First-principles data

EuTa7O19 in P-6c2 / r²SCAN (remark: the magnetic order is undecided) / magnetic moment per atom 0.22 μB/atom
Hf₃ZrSi₄O₁₆ in P4̄m2 / r²SCAN / density ρ 6.36 g/cm^3 / energy above the lowest-energy combination of other phases 0 meV per atom / crystal binding energy relative to isolated atoms 7.15 eV atom⁻¹
Sc₃Ti₃N₅ in Cm / r²SCAN / modulus of rigidity 152 GPa / Young's modulus 366 GPa
VMo₇ in P4/mmm / r²SCAN / formation energy -0.06 eV atom⁻¹
vaterite-type ErBO₃ in C2/c, interstitial H atom / the study of a defect (r²SCAN, against HSE06's band edges) / ΔH_f of the defect at E_F = E_VBM + E_g/2 in its most favorable growth limit 1.93 eV
Rb₃MnRh₂Sn₅O₁₆ in P1̄ / HSE / theoretical E_g 2.88 eV
AgZn₃ScO₅ in R3m / HSE / theoretical E_g 2.64 eV
Cs₆Cu₁₂ScTi₂Mo₂ReTe₈Se₁₂S₄ in C2 / r²SCAN / density ρ 4.54 g/cm^3 / energy above the lowest-energy combination of other phases 104 meV per atom / crystal binding energy relative to isolated atoms 3.70 eV atom⁻¹